When SnTh3O8 (P2/c, #13) is calculated with r2SCAN, the formation energy per atom is -3.6 eV atom⁻¹.
We ran r2SCAN on Ag2CuPSe4 (Pmn21) and found that its formation energy per atom is -0.2 eV atom⁻¹.
When ZnCdSbAs (P2_1/c, #14) is calculated with r2SCAN, the formation energy per atom is -0.1 eV atom⁻¹.
When Ir3CsTe8 (P-1, #2) (non-spin-polarized) is calculated with r2SCAN, the formation energy per atom is -0.4 eV atom⁻¹.
When NaGeB3 (Pa-3, #205) is calculated with r2SCAN, the formation energy per atom is -0.1 eV atom⁻¹.
We ran r2SCAN on Ga3In8AuCs8 (R-3c, #167) and found that its formation energy per atom is -0.3 eV atom⁻¹.
We ran r²SCAN+rVV10 on HfZnCu2Te4 (P-42m, #111) and found that its formation energy per atom is -0.5 eV atom⁻¹.
We ran r²SCAN+rVV10 on CsBiC2O6 (P2_1, #4) and found that its formation energy per atom is -1.6 eV atom⁻¹.